Calculated properties

- bare Mo(110), Mo atom (in ClMo; bonded to Cl, and to 4 Mo of the surface) of reacted MoCl5 (split into ClMo (on Mo) and 4 × Cl (on Mo)), coverage 0.89 per nm²: RPBE ΔSCF on r2SCAN+rVV10 geometries (remark: its lab check passed, but had no case like this; other products may be lower; less sure for a transition metal in a compound) Mo 3d5/2 core-level binding energy relative to EF (calibrated against one experimental peak) 227.34 eV, EB(Mo 3d5/2) − EB(substrate Mo 3d5/2) -0.55 eV